First-principles data

1. diamond cubic Si (Fd-3m), C on Si's site next to interstitial F, in its lowest form at each charge: r2SCAN lowest principal value of the elastic dipole (positive if it expands the crystal) (charge +1, Fermi level at the valence band top) -11.6 eV, middle principal value of the elastic dipole (positive if it expands the crystal) (charge +1, Fermi level at the valence band top) -10.9 eV, highest principal value of the elastic dipole (positive if it expands the crystal) (charge +1, Fermi level at the valence band top) 0.8 eV
2. wurtzite GaN (P63mc), Ru on Ga's site, in its lowest form at each charge: HSE06 (remark: the spin is unsure; not checked against measurements) lowest principal value of the elastic dipole (positive if it expands the crystal) (charge -1, Fermi level at the valence band top) 7.0 eV, middle principal value of the elastic dipole (positive if it expands the crystal) (charge -1, Fermi level at the valence band top) 8.4 eV, highest principal value of the elastic dipole (positive if it expands the crystal) (charge -1, Fermi level at the valence band top) 11.0 eV
3. monoclinic hafnium(IV) oxide, N(O), most stable geometry for each charge state: HSE06 (remark: not checked against measurements) lowest principal value of the elastic dipole (positive if it expands the crystal) (charge -1, Fermi level at the valence band top) 0.7 eV, middle principal value of the elastic dipole (positive if it expands the crystal) (charge -1, Fermi level at the valence band top) 1.4 eV, highest principal value of the elastic dipole (positive if it expands the crystal) (charge -1, Fermi level at the valence band top) 5.8 eV
4. 4H-SiC (P63mc), B on Si's site next to a vacancy of C, in its lowest form at each charge: DD-r2SCAN (remark: not checked against measurements) lowest principal value of the elastic dipole (positive if it expands the crystal) (charge -1, Fermi level at the valence band top) -27.4 eV, middle principal value of the elastic dipole (positive if it expands the crystal) (charge -1, Fermi level at the valence band top) -5.4 eV, highest principal value of the elastic dipole (positive if it expands the crystal) (charge -1, Fermi level at the valence band top) 4.8 eV
5. beta-gallium sesquioxide, O(i)-O(i) pair, most stable geometry for each charge state: HSE06 (remark: not checked against measurements) lowest principal value of the elastic dipole (positive if it expands the crystal) (charge +2, Fermi level at the valence band top) 12.5 eV, middle principal value of the elastic dipole (positive if it expands the crystal) (charge +2, Fermi level at the valence band top) 18.0 eV, highest principal value of the elastic dipole (positive if it expands the crystal) (charge +2, Fermi level at the valence band top) 25.6 eV
6. MgO (Fm-3m), vacancy of Mg next to a vacancy of Mg, in its lowest form at each charge: HSEsol (remark: the supercell may bias an open shell's anisotropy; not checked against measurements) lowest principal value of the elastic dipole (positive if it expands the crystal) (charge -2, Fermi level at the valence band top) 2.4 eV, middle principal value of the elastic dipole (positive if it expands the crystal) (charge -2, Fermi level at the valence band top) 7.5 eV, highest principal value of the elastic dipole (positive if it expands the crystal) (charge -2, Fermi level at the valence band top) 11.2 eV
7. θ-copper dialuminide, In(Cu): r2SCAN (remark: not checked against measurements) lowest principal value of the elastic dipole (positive if it expands the crystal) 11.5 eV, middle principal value of the elastic dipole (positive if it expands the crystal) 11.5 eV, highest principal value of the elastic dipole (positive if it expands the crystal) 15.3 eV
8. C-type scandium sesquioxide, Al(Sc), most stable geometry for each charge state: HSE06 (remark: the supercell may bias an open shell's anisotropy; not checked against measurements) lowest principal value of the elastic dipole (positive if it expands the crystal) (charge -1, Fermi level at the valence band top) -7.6 eV, middle principal value of the elastic dipole (positive if it expands the crystal) (charge -1, Fermi level at the valence band top) -6.1 eV, highest principal value of the elastic dipole (positive if it expands the crystal) (charge -1, Fermi level at the valence band top) -4.5 eV
9. gallium monoarsenide, H(i)-Cu(Ga) pair, most stable geometry for each charge state: HSE06 lowest principal value of the elastic dipole (positive if it expands the crystal) (charge 0) -1.8 eV, middle principal value of the elastic dipole (positive if it expands the crystal) (charge 0) 4.7 eV, highest principal value of the elastic dipole (positive if it expands the crystal) (charge 0) 5.4 eV
10. elemental ruthenium, V(Ru)-Ti(Ru) pair, at the global minimum of its migration energy profile: RPBE (remark: a rival form or path lies close; the same calculation in PBEsol missed its lab check) lowest principal value of the elastic dipole (positive if it expands the crystal) -5.0 eV, middle principal value of the elastic dipole (positive if it expands the crystal) -4.4 eV, highest principal value of the elastic dipole (positive if it expands the crystal) -1.2 eV
11. aluminium nitride, V(N)-Mg(Al) pair, most stable geometry for each charge state: DD-r2SCAN (remark: not checked against measurements) lowest principal value of the elastic dipole (positive if it expands the crystal) (charge +1, Fermi level at the valence band top) 6.4 eV, middle principal value of the elastic dipole (positive if it expands the crystal) (charge +1, Fermi level at the valence band top) 7.3 eV, highest principal value of the elastic dipole (positive if it expands the crystal) (charge +1, Fermi level at the valence band top) 12.8 eV
12. rutile SnO2 (P42/mnm), F on O's site next to N on O's site, in its lowest form at each charge: HSE06 (remark: the supercell may bias an open shell's anisotropy; not checked against measurements) lowest principal value of the elastic dipole (positive if it expands the crystal) (charge +1, Fermi level at the valence band top) -2.4 eV, middle principal value of the elastic dipole (positive if it expands the crystal) (charge +1, Fermi level at the valence band top) 6.8 eV, highest principal value of the elastic dipole (positive if it expands the crystal) (charge +1, Fermi level at the valence band top) 11.0 eV
13. MnP-type nickel monosilicide (Pnma), Sb(Ni): RPBE (remark: not checked against measurements) lowest principal value of the elastic dipole (positive if it expands the crystal) 15.5 eV, middle principal value of the elastic dipole (positive if it expands the crystal) 19.7 eV, highest principal value of the elastic dipole (positive if it expands the crystal) 23.1 eV
14. bixbyite diindium trioxide (Ia-3), C(O), most stable geometry for each charge state: r2SCAN (remark: not checked against measurements) lowest principal value of the elastic dipole (positive if it expands the crystal) (charge +2, Fermi level at the valence band top) 10.8 eV, middle principal value of the elastic dipole (positive if it expands the crystal) (charge +2, Fermi level at the valence band top) 18.3 eV, highest principal value of the elastic dipole (positive if it expands the crystal) (charge +2, Fermi level at the valence band top) 20.3 eV
15. θ-aluminum(III) oxide, F(i), at the global minimum of its migration energy profile: r2SCAN (remark: not checked against measurements) lowest principal value of the elastic dipole (positive if it expands the crystal) (charge -1, Fermi level at the valence band top) 8.7 eV, middle principal value of the elastic dipole (positive if it expands the crystal) (charge -1, Fermi level at the valence band top) 11.1 eV, highest principal value of the elastic dipole (positive if it expands the crystal) (charge -1, Fermi level at the valence band top) 18.1 eV
16. beta-trisilicon tetranitride, O(i)-Mg(Si) pair, most stable geometry for each charge state: DD-r2SCAN (remark: the supercell may bias an open shell's anisotropy; not checked against measurements) lowest principal value of the elastic dipole (positive if it expands the crystal) (charge -1, Fermi level at the valence band top) 16.0 eV, middle principal value of the elastic dipole (positive if it expands the crystal) (charge -1, Fermi level at the valence band top) 20.0 eV, highest principal value of the elastic dipole (positive if it expands the crystal) (charge -1, Fermi level at the valence band top) 24.5 eV
17. B20 CoSi (P213), Li on Co's site: RPBE (remark: not checked against measurements) lowest principal value of the elastic dipole (positive if it expands the crystal) 1.9 eV, middle principal value of the elastic dipole (positive if it expands the crystal) 1.9 eV, highest principal value of the elastic dipole (positive if it expands the crystal) 4.6 eV
18. wurtzite ZnO (P63mc), Al on Zn's site next to a vacancy of Zn, in its lowest form at each charge: HSEsol (remark: not checked against measurements) lowest principal value of the elastic dipole (positive if it expands the crystal) (charge -1, Fermi level at the valence band top) -3.7 eV, middle principal value of the elastic dipole (positive if it expands the crystal) (charge -1, Fermi level at the valence band top) -3.0 eV, highest principal value of the elastic dipole (positive if it expands the crystal) (charge -1, Fermi level at the valence band top) -1.7 eV
19. alpha-quartz silicon(IV) oxide, O(i), most stable geometry for each charge state: HSE06 (remark: not checked against measurements) lowest principal value of the elastic dipole (positive if it expands the crystal) (charge -2, Fermi level at the valence band top) -1.3 eV, middle principal value of the elastic dipole (positive if it expands the crystal) (charge -2, Fermi level at the valence band top) 7.6 eV, highest principal value of the elastic dipole (positive if it expands the crystal) (charge -2, Fermi level at the valence band top) 8.5 eV
20. rhombohedral lanthanum aluminium oxide (R-3c), Mg(Al), most stable geometry for each charge state: HSE06 (remark: rough, as the host's stress is far from linear; not checked against measurements) lowest principal value of the elastic dipole (positive if it expands the crystal) (charge -1, Fermi level at the valence band top) 8.6 eV, middle principal value of the elastic dipole (positive if it expands the crystal) (charge -1, Fermi level at the valence band top) 9.5 eV, highest principal value of the elastic dipole (positive if it expands the crystal) (charge -1, Fermi level at the valence band top) 9.5 eV
21. C (Fd-3m), interstitial C next to interstitial H, in its lowest form at each charge: DD-r2SCAN lowest principal value of the elastic dipole (positive if it expands the crystal) (charge 0) 22.5 eV, middle principal value of the elastic dipole (positive if it expands the crystal) (charge 0) 22.5 eV, highest principal value of the elastic dipole (positive if it expands the crystal) (charge 0) 66.9 eV
22. bcc elemental tantalum, H(i), at the global minimum of its migration energy profile: PBEsol (remark: this method missed its lab check) lowest principal value of the elastic dipole (positive if it expands the crystal) 3.4 eV, middle principal value of the elastic dipole (positive if it expands the crystal) 3.4 eV, highest principal value of the elastic dipole (positive if it expands the crystal) 3.7 eV
23. hafnon (hafnium(IV) silicate), V(Si)-P(Si) pair, most stable geometry for each charge state: r2SCAN (remark: the supercell may bias an open shell's anisotropy; not checked against measurements) lowest principal value of the elastic dipole (positive if it expands the crystal) (charge 0) -10.1 eV, middle principal value of the elastic dipole (positive if it expands the crystal) (charge 0) 3.8 eV, highest principal value of the elastic dipole (positive if it expands the crystal) (charge 0) 8.1 eV
24. hexagonal lanthanum sesquioxide, V(O)-V(La) pair, most stable geometry for each charge state: DD-r2SCAN (remark: the supercell may bias an open shell's anisotropy; not checked against measurements) lowest principal value of the elastic dipole (positive if it expands the crystal) (charge -2, Fermi level at the valence band top) 4.4 eV, middle principal value of the elastic dipole (positive if it expands the crystal) (charge -2, Fermi level at the valence band top) 6.6 eV, highest principal value of the elastic dipole (positive if it expands the crystal) (charge -2, Fermi level at the valence band top) 8.0 eV